GGA-PBEsol gives Hf2TiCrN4 (space group Imma) (ordered Imma structure with 46% unlike-atom pairs) a volume per atom of 10.1 Å³ per atom.